Computed values

Sn2GeSi in P-4m2 by r2SCAN+rVV10 => energy of formation 0.10 eV/atom
Mg2Sn3O8 in C2/m by DFT-PBEsol => energy of formation -2.03 eV/atom
ordered InP0.6As0.4 in R3m by DFT-PBEsol (remark: doubtful: it includes the strain energy of another functional's geometry) => energy of formation -0.19 eV/atom
ordered Zn0.5Hg0.5Se0.5Te0.5 in Pmm2 by PET-MAD-S 1.6 (machine-learned potential) => energy of formation -0.46 eV/atom
ZrSiC2 in P3m1, P3m1-type order, 38% pairs of dissimilar atoms by DFT-PBE => energy of formation -0.05 eV/atom
La4MgOS6 in P63mc by DFT (LDA) (remark: doubtful: it includes the strain energy of another functional's geometry) => energy of formation -2.40 eV/atom
Ba2TiSnO6 in Fm-3m by revTPSS (remark: doubtful: it includes the strain energy of another functional's geometry) => energy of formation -2.74 eV/atom
CuNbO3 in R3c by DFT-PBEsol => energy of formation -1.95 eV/atom
V6FeNi in Pm-3 by DFT-PBEsol => energy of formation -0.20 eV/atom
Cs4TiGeCl12 in R-3m by DFT-PBE => energy of formation -1.68 eV/atom
VTaSi2 in Pmmm by SCAN => energy of formation -0.23 eV/atom
Be2LaN2Cl in P-6m2 by MS2 => energy of formation -0.85 eV/atom
CuBiCl4 in R-3m by PET-MAD-S 1.6 (machine-learned potential) => energy of formation -0.74 eV/atom
LiPdGa2 in Pm-3m by DFT-PBEsol => energy of formation -0.49 eV/atom
ordered Ge0.875Sn0.125 in P3m1 by DFT-PBEsol => energy of formation 0.04 eV/atom
Y2PbZrO6 in R32 by MACE-MPA-0+D3(BJ) (machine-learned potential) => energy of formation -2.95 eV/atom